Computed values

SiSn [Cm] (at 6 GPa) was studied in PET-OMat-S (machine-learned potential), where its volume equals 25.1 Å³ per atom.

NiCoAl [Cmcm, orthorhombic] was studied in PET-OMat-S (machine-learned potential), where its bulk modulus equals 166 GPa.

Within PET-OMat-S+D3(BJ) (machine-learned potential), As2S2Se [R-3m] (remark: without LO-TO splitting) is found to have a top optical phonon of 305 cm⁻¹.

Within PET-OMat-S (machine-learned potential), Ti3NbZn2 [P4/mmm] is found to have a shear modulus (Hill average) of 33.38 GPa, a Young's modulus (Hill average) of 91.09 GPa, an elastic constant C11 of 132.3 GPa, an elastic constant C12 of 118.0 GPa, an elastic constant C13 of 97.30 GPa and an elastic constant C33 of 125.0 GPa.

Within DFT (PBEsol), LaHTeS [Pm, monoclinic] is found to have a density of 4.960 g/cm³, a mean distance to the nearest neighbour of 2.133 Å, a lattice constant a of 6.061 Å, a lattice constant b of 4.504 Å, a lattice constant c of 7.348 Å and a β of the conventional cell of 90.64 °.

TiFe2Pb [Fm-3m] was studied in PET-OMat-S (machine-learned potential), where its volume equals 14.5 Å³ per atom.

ZnCdSn3O8 [Cm] was studied in r2SCAN meta-GGA, where its static permittivity equals 10.8.

Within PET-OMAD-S (machine-learned potential), NbTaRuC [P-6m2] is found to have a bulk modulus of 249 GPa.

GaB3N3As [P3m1, trigonal] was studied in HSE12s, where its bulk modulus equals 237 GPa.

Hf3C2 [R3m, rhombohedral] was studied in HISS, where its theoretical band gap equals 0.00 eV.

Within r2SCAN meta-GGA, Sn2Hg2ZnS5 [R3m, rhombohedral] (remark: doubtful: the gap is so narrow that the bands may be inverted) is found to have a mean electron mass of 0.86 electron masses.

Within r2SCAN+D3(BJ)-ATM, Li2SiS3 [Cmc2_1, orthorhombic] is found to have a lowest optical phonon at the zone centre (negative if imaginary) of 93.12 cm⁻¹, a mean electronic relative permittivity of 4.100 and a long-wavelength refractive index (mean over directions) of 2.025.

Within SevenNet-l3i5 (machine-learned potential), Lu2Co2Al [Immm, orthorhombic] is found to have an energy of formation of -0.48 eV per atom.

ordered Ba0.25Ca0.75Te [Pm-3m, cubic] was studied in DFT (PBEsol), where its bulk modulus equals 38 GPa.

Within HSE06 hybrid DFT, ordered In0.2Ga0.8Sb [R3m, rhombohedral] (at p = 4.5 GPa) is found to have a theoretical smallest direct gap of 0.856 eV.

Within DD-RSH-CAM, Ba4H4At3Cl [I4mm, tetragonal] is found to have a theoretical band gap of 4.73 eV.

Within DFT-LDA, SrCu2SiAs [I4mm, tetragonal] (in the unit cell of SrPd2SiAs) is found to have a density of states within about 0.2 eV of the Fermi level of 0.269 states/eV per atom.

Within r2SCAN+SOC, Hf2ZrTi3N6 [C2/m] (-1.6% uniaxial strain along [100]) is found to have a density of states within about 0.4 eV of the Fermi level of 0.381 states/eV per atom, an energy relative to the unstrained cell of 3.451 meV/atom and a uniaxial stress, positive in tension of -6.528 GPa.

Nb3WO8 [Pm-3m, cubic] (under uniaxial strain of +2.4% in the [111] direction, other dimensions fixed) was studied in DFT-LDA, where its density of states within about 0.4 eV of the Fermi level equals 1.044 states/eV per atom, its energy relative to the unstrained cell equals 6.517 meV/atom and its uniaxial stress, positive in tension equals 8.917 GPa.

kesterite Cu2ZnGeS4 [I-4] (+2% biaxial strain in the (100) plane) was studied in DFT (PBEsol), where its energy relative to the unstrained cell equals 4.466 meV/atom and its mean in-plane stress, positive in tension equals 1.947 GPa.

CdPbBr6 [R-3, rhombohedral] was studied in BEEF-vdW, where its theoretical smallest direct gap equals 0.192 eV.

Within WC+SOC, Pb2NH [P-3m1, trigonal] is found to have a density of states within about 0.2 eV of the Fermi level of 0.294 states/eV per atom and a mean Fermi velocity of 5.868 10⁵ m/s.

MgZnSe2 [P3m1] (-3% uniaxial strain along [0001]) was studied in r2SCAN meta-GGA, where its energy relative to the unstrained cell equals 5.573 meV/atom and its uniaxial stress, positive in tension equals -2.348 GPa.

Within RPA@r2SCAN, V2Ir3In [P4/mmm, tetragonal] is found to have an energy of formation of -0.44 eV per atom.

Within DSH, InAl2B2N5 [Imm2, orthorhombic] (under uniaxial strain of +3% in the [001] direction, other dimensions fixed) is found to have a theoretical smallest direct gap of 3.935 eV.

AgGaTeS [I212121] was studied in GW (G0W0 from r2SCAN), where its theoretical band gap equals 1.63 eV.

CaNiGeH [P4/nmm, tetragonal] was studied in BEEF-vdW, where its energy of formation equals -0.51 eV per atom.

Within r2SCAN meta-GGA, In7N2P4As [R3m, rhombohedral] (uniaxial strain ∥ [11-20]: -1.5%) is found to have a lattice constant a of 4.018 Å, a lattice constant c of 69.55 Å, a density of 5.337 g/cm³, a mean distance to the nearest neighbour of 2.391 Å, a shortest distance from P to its first shell of neighbours of 2.496 Å and a longest distance from P to its first shell of neighbours of 2.550 Å.

Within r2SCAN meta-GGA, Ca2Fe2OS2F2 [I4/mmm, tetragonal] is found to have a density of 3.854 g/cm³, a mean distance to the nearest neighbour of 2.276 Å, a lattice constant a of 3.928 Å, a lattice constant c of 17.32 Å and a mean distance from the Ca site to its 4 nearest neighbours of 2.344 Å.

Within OFR2, ScInPbBr6 [P312, trigonal] is found to have a mean electron mass of 3.03 electron masses.

Li3WO3F3 [R3, rhombohedral] was studied in HSE06 hybrid DFT (remark: doubtful), where its hole mass (harmonic mean over directions) equals 3.446 m_e.

Within PET-MAD-S 1.6+D3(BJ) (machine-learned potential), InGa2Al3Se3S3 [P31m] is found to have a shear modulus (Hill average) of 18.48 GPa, a Young's modulus (Hill average) of 46.57 GPa, a highest zone-centre vibration of the computed cell of 412.1 cm⁻¹, an energy of mixing from GaAlSeS and InAlSeS in the P3m1 structure of 1.721 meV/atom and a Poisson's ratio (Hill average) of 0.260.